formula, symmetry, case, method, result
TiMo3S7Se, Pm, "neutral S-on-Mo antisite (next to 5 S and 1 Se), 24-atom cell, from the pure elements", r2SCAN+D3(BJ), energy of formation 5.78 eV
tetragonal Ba₂Pt₄GeSb₃, P4̄m2, -, GGA-PBEsol, average DOS within approximately ±0.4 eV of the Fermi level 0.504 states/eV per atom